Computed values

formula & system & theory & mean bond length from Pt to the ligand's carbonyl O [Å] & ⟨r(Pt–OH2)⟩ [Å] & total number of HBs donated to the outer solvating waters & number of hydrogen bonds donated to the solute by outer-shell water molecules \\
\hline
aqueous [Pt(C5H7O2)(H2O)2]⁺ & square planar, singlet, ligand bound by 2 carbonyl O; ligand, in any protonation state: acetylacetonate & B3LYP-D4/C-PCM with 12 explicit outer waters & 1.994 & 2.054 & 4 & 3 \\